First-principles data

Ta2CrSi6 (C222), (001) face, 19.4 Å film / PBEsol (remark: doubtful) / computed band-gap energy 0.00 eV
Cs6ZnSe4 (P63mc) / PBEsol / computed band-gap energy 1.50 eV
L10 FeNi (P4/mmm) / PBEsol / net spin moment 1.57 μB per atom [measured: Fe0.5Ni0.5 (alloy, Fm-3m): saturation moment per atom = 1.56 μB (single crystal, 300 K, disordered, volume magnetization)]
C54-titanium disilicide, (100) face, 4.8 Å film / PBEsol / work function 3.96 eV [measured: TiSi2 (Fddd): work function = 3.95 eV]
tungsten mononitride (P6_3mc), (10-10) face, 7.5 Å film / PBE / work function 4.13 eV [measured: WN (phase not stated): work function = 5 eV (capacitor top electrode material)]
La3Mg (Pm-3m), (111) face, 14.5 Å film / optB88-vdW / work function 2.51 eV
boron nitride (F-43m), (110) face, 19.1 Å film / PBEsol / ionization potential (IP) 6.75 eV
PbCaH4 (Pmn2_1), (100) face, 5.4 Å film / r²SCAN / computed minimum direct energy gap 1.839 eV
LuScSiGeO7 (P1) / PBE / E_form -2.91 eV per atom
L10 FePt (P4/mmm), (101) surface, 17.5 Å film / PBEsol / work function 5.18 eV
TiCrFe2S4 (P2/m) / PBE / average volume per atom 14.6 Å3/atom
Zn5S2Se2Te (Imm2), (100) face, 4.0 Å film / PBEsol / average distance from each atom to its closest neighbor 2.316 Å / distance between the top and bottom atomic planes of the slab 3.478 Å / minimum interatomic distance 2.235 Å